Calculated properties

- Mg5B6O14 (P-1): PBE0 heat of formation -2.7 eV/atom
- lithium vanadium technetium oxide LiVTc2O6 (R3): r²SCAN+U net spin moment 0.2 μB per atom
- BiTeI (P3m1): DFT (PBEsol) temperature derivative of the energy gap near 300 K at constant lattice parameters -0.336 meV/K, ε_∞ (PBEsol) 11.8, total (electronic + ionic) dielectric constant calculated with PBEsol 25.4, mean polar-mode phonon energy ħω from DFT-PBEsol 13 meV [experimental value: electronic permittivity 19 (in the basal plane)]
- sodium barium gadolinium telluride NaBa2GdTe4 (I-42d): r²SCAN+rVV10 cell volume per atom 42 Å^3/atom
- indium bromide InBr2 (I4_1/a): r²SCAN+rVV10 cell volume per atom 34 Å^3/atom
- copper beryllium aluminum selenide CuBe2AlSe4 (I-4): r²SCANh calculated bandgap 3.0 eV
- Gd-Mg-Au compound Gd3Mg2Au5 (R-3m): DFT (PBE) theoretical density 11.30 g/cm^3, formation energy with respect to competing phases 12 meV/atom, atomization energy per atom 3.70 eV/atom, DOS at the Fermi level 0.61 per eV per atom
- europium titanium nitride EuTiN2 (R-3m): r2SCAN meta-GGA incompressibility 192 GPa
- proustite Ag3AsS3: DFT (PBE) net spin moment 0.0 μB per atom
- MnSiO3 (C222_1): r²SCAN+U calculated minimum direct band gap 3.65 eV
- Ho4OsZn3 (Im-3m): r2SCAN meta-GGA cell volume per atom 21 Å^3/atom
- SrZnB2O5 (C222_1): DFT (PBE) theoretical density 3.75 g/cm^3, formation energy with respect to competing phases 21 meV/atom, atomization energy per atom 5.83 eV/atom